Calculated properties

We ran DFT (LDA) on TiZrTe4 (space group P2/m) (+2.4% biaxial strain in the (100) plane) and found that its lowest optical phonon at the zone centre (negative if imaginary) is 79.74 cm⁻¹.
We ran HSE12 on L12 InAg3 and found that its lowest optical phonon at the zone centre (negative if imaginary) is 92.85 cm⁻¹.
We ran DFT (r2SCAN) on CoCrSe2 (space group P-31m) (remark: doubtful) and found that its lowest optical phonon at the zone centre (negative if imaginary) is 94.24 cm⁻¹.
We ran SG4 on TlKI2 (space group R3m) (+3% uniaxial strain along [11-20]) and found that its lowest optical phonon at the zone centre (negative if imaginary) is 38.58 cm⁻¹, its mean electronic relative permittivity is 4.034 and its long-wavelength refractive index (mean over directions) is 2.009.